Simulation summary

With HSE06 hybrid DFT, we obtain for the (Ge$_{\mathrm{Al}}$–Hf$_{\mathrm{Al}}$) defect complex in alpha-alumina (R-3c) (charge -1, spin 1/2, about C3 symmetry, nucleus: Al with 6 O at 1.86 to 1.99 Å, 3.33 Å from the atom with the most spin) a quadrupole coupling eQVzz/h of ²⁷Al of 2.49 MHz, a field-gradient asymmetry η of 0.00, a net spin on the atom (in its Voronoi cell) of 0.011 electrons and a net d spin on the atom (in its PAW sphere) of 0.001 electrons. Calculations on the (Hf$_{\mathrm{Al}}$–v$_{\mathrm{N}}$) defect complex in wurtzite aluminum nitride (charge +1, spin 1/2, about Cs symmetry, nucleus: Al with 4 N at 1.87 to 1.90 Å, 3.28 Å from the atom with the most spin, mean of 2 alike) with DD-PBE0 on HSE06 geometries yield a quadrupole coupling eQVzz/h of ²⁷Al of -2.73 MHz and a net spin on the atom (in its Voronoi cell) of 0.003 electrons.